First-principles data

[LDA] ZB indium arsenide, P_As defect, site fraction 1/16 (remark: doubtful: it includes the strain energy of another functional's geometry): energy of substitution = 0.0 eV